Calculated properties

PBEsol ΔSCF on r2SCAN+rVV10 geometries gives a surface Ta atom (bonded to H and 10 Ta, and to C of the adsorbate; level with the adsorbate-free surface's top heavy atom; one of 3 alike) beside the adsorbed product of the step AlMe2* → AlMe* + Me* (earlier: AlMe3 monomer dissociates at its bond to Me) on bare Ta(110) (coverage 0.81 per nm²) (remark: its lab check passed, but had no case like this; the product may have lower forms) a Ta 4f7/2 binding energy (referenced to the Fermi level, calibrated to one measured line) of 22.01 eV and a XPS chemical shift of Ta 4f7/2 from the substrate component of 0.44 eV.